Compound	Space group	Theory	Remark	Magnetization M [μ_B/atom]
ZnBe4O5	I-4m2	r2SCAN meta-GGA	-	0.0
CuPS	Cmc2_1	HSEsol	-	0.0
Ru8B7P	Pmm2	r2SCAN meta-GGA	-	0.0
Rb2MnO4	C2/m	r2SCAN+U	the magnetic order is undecided	0.1
Cu2ZnTiS4	P-42m	HSE06 hybrid DFT	-	0.0
Lu3Rh9Sn3Si2	P-62m	r2SCAN meta-GGA	-	0.0
Ca2Zn2HfN4	R-3m	r2SCAN meta-GGA	-	0.0
MgSnN2	R-3m	r2SCANh	-	0.0
Y3BiThSe5	Cmmm	r2SCAN+rVV10	-	0.0
PbO2	P-3m1	r2SCAN+rVV10	-	0.0
Cr2VO3(OH)3	P2_12_12_1	r2SCAN+U+rVV10	-	0.0
Tl4CdTe3	I4/mcm	r2SCAN meta-GGA	-	0.0